DFT results

Na2PbNiO4 in C2/m, monoclinic, temperature: 300 / r²SCAN+U / share of the heat-carrying phonons' scattering that is by four-phonon collisions at 300 K by the Boltzmann equation in r2SCAN+U: 3.5 % / free path beyond which half of the heat is carried at 300 K by the Boltzmann equation in r2SCAN+U: 37.6 nm
LiBaO (111) in P4/nmm, tetragonal / r²SCAN / surface energy: 0.42 J/m2